Calculated properties

According to RPBE//rev-vdW-DF2, the reaction H2* → 2 H* on Ru(10-15) precovered with 11.8 O per nm² (1.35 nm² cell) (remark: not checked against measurements; the search may have missed a lower arrangement of the layer) has a reaction energy with each species adsorbed separately of 0.06 eV. According to optB88-vdW//rev-vdW-DF2, the reaction CoCp2* → Co(cyclo[CCHCHCHCH])(Cp)* + H* on Co(0001) (remark: this method puts whole depositions too far uphill) has a reaction energy with each species adsorbed separately of -1.44 eV.